r2SCAN with HSE06's shift run on melt-quenched amorphous Al0.7K0.14B0.08Si0.08O1.4 (remark: a learned potential made the glass) finished: calculated Tauc gap = 5.66 eV, index of refraction (n) for 633 nm light = 1.585
r2SCAN with HSE06's shift run on melt-quenched amorphous Hf0.78Si0.22OxNy (N/(N+O) = 0.5) (remark: a learned potential made the glass) finished: calculated Tauc gap = 3.51 eV, index of refraction (n) for 633 nm light = 2.319
r2SCAN with HSE06's shift run on melt-quenched amorphous Si0.52La0.4Ti0.08O1.8 (remark: a learned potential made the glass) finished: calculated Tauc gap = 4.81 eV, index of refraction (n) for 633 nm light = 1.810
r2SCAN with HSE06's shift run on melt-quenched amorphous Si0.65Y0.35OxNy (N/(N+O) = 0.3) (remark: a learned potential made the glass) finished: calculated Tauc gap = 4.72 eV, index of refraction (n) for 633 nm light = 1.854
r2SCAN with HSE06's shift run on melt-quenched amorphous Ge39S50Si11 (remark: a learned potential made the glass; this method failed a lab check: Tauc gap, between like materials) finished: calculated Tauc gap = 1.01 eV
r2SCAN with HSE06's shift run on melt-quenched amorphous Ga25S28Se32Si15 (remark: a learned potential made the glass; this method failed a lab check: Tauc gap, between like materials) finished: calculated Tauc gap = 2.23 eV
r2SCAN with HSE06's shift run on melt-quenched amorphous Ta0.4Zr0.4Ge0.2O2.2 (remark: a learned potential made the glass) finished: calculated Tauc gap = 4.95 eV, index of refraction (n) for 633 nm light = 2.059
r2SCAN with HSE06's shift run on melt-quenched amorphous As10P15Sb40Te35 (remark: a learned potential made the glass; this method failed a lab check: Tauc gap, between like materials) finished: calculated Tauc gap = 0.453 eV
r2SCAN with HSE06's shift run on melt-quenched amorphous Zn0.6Ge0.23W0.17O1.57 (remark: a learned potential made the glass) finished: calculated Tauc gap = 3.82 eV, index of refraction (n) for 633 nm light = 1.898
r2SCAN with HSE06's shift run on melt-quenched amorphous Si0.61Al0.39O1.805 (remark: a learned potential made the glass) finished: calculated Tauc gap = 6.43 eV, index of refraction (n) for 633 nm light = 1.515
r2SCAN with HSE06's shift run on melt-quenched amorphous Si0.41Ca0.25B0.19Al0.15O1.58 (remark: a learned potential made the glass) finished: calculated Tauc gap = 6.60 eV, index of refraction (n) for 633 nm light = 1.575
r2SCAN with HSE06's shift run on amorphous Ti63Bi25W7Zr5 oxide (remark: a learned potential made the glass) finished: calculated Tauc gap = 3.83 eV, index of refraction (n) for 633 nm light = 2.367
r2SCAN with HSE06's shift run on melt-quenched amorphous S33Se62Si5 (remark: a learned potential made the glass; this method failed a lab check: Tauc gap, between like materials) finished: calculated Tauc gap = 1.72 eV
r2SCAN with HSE06's shift run on melt-quenched amorphous Nb0.5Ta0.5O2.5 (remark: a learned potential made the glass) finished: calculated Tauc gap = 4.27 eV, index of refraction (n) for 633 nm light = 2.168
r2SCAN with HSE06's shift run on melt-quenched amorphous Si0.5La0.25Ti0.25O1.875 (remark: a learned potential made the glass) finished: calculated Tauc gap = 4.35 eV, index of refraction (n) for 633 nm light = 1.840
r2SCAN with HSE06's shift run on melt-quenched amorphous Ge37Te63 (remark: a learned potential made the glass; this method failed a lab check: Tauc gap, between like materials) finished: calculated Tauc gap = 0.468 eV
r2SCAN with HSE06's shift run on melt-quenched amorphous Si0.65K0.25Ge0.1O1.625 (remark: a learned potential made the glass) finished: calculated Tauc gap = 5.79 eV, index of refraction (n) for 633 nm light = 1.496
r2SCAN with HSE06's shift run on melt-quenched amorphous Hf0.46Ta0.38Si0.16O2.19 (remark: a learned potential made the glass) finished: calculated Tauc gap = 4.89 eV, index of refraction (n) for 633 nm light = 2.000
r2SCAN with HSE06's shift run on melt-quenched amorphous Bi0.7Pb0.2Ti0.1O1.45 (remark: a learned potential made the glass) finished: calculated Tauc gap = 3.05 eV, index of refraction (n) for 633 nm light = 2.312
r2SCAN with HSE06's shift run on melt-quenched amorphous As41S36Se23 (remark: a learned potential made the glass; this method failed a lab check: Tauc gap, between like materials) finished: calculated Tauc gap = 1.78 eV
r2SCAN with HSE06's shift run on amorphous Si54Y25B13Al8 oxide (remark: a learned potential made the glass) finished: calculated Tauc gap = 6.52 eV, index of refraction (n) for 633 nm light = 1.634
r2SCAN with HSE06's shift run on melt-quenched amorphous In0.2Ge0.2Sb0.3Se0.3 (remark: a learned potential made the glass; this method failed a lab check: Tauc gap, between like materials) finished: calculated Tauc gap = 0.258 eV
r2SCAN with HSE06's shift run on melt-quenched amorphous Hf0.83Lu0.17OxNy (N/(N+O) = 0.5) (remark: a learned potential made the glass) finished: calculated Tauc gap = 3.23 eV, index of refraction (n) for 633 nm light = 2.492
r2SCAN with HSE06's shift run on melt-quenched amorphous In20Se58Si22 (remark: a learned potential made the glass; this method failed a lab check: Tauc gap, between like materials) finished: calculated Tauc gap = 1.55 eV